First-principles data

Q: What does r2SCAN meta-GGA give for barium metaplumbate (Imma, No. 74)?
A: The formation energy from the elements is -1.9 eV/atom.

Task: estimate the r2SCAN+rVV10 result for LiCd₂InTe₄ (I4̄2m, No. 121).
Answer: G 13 GPa and tensile modulus 34 GPa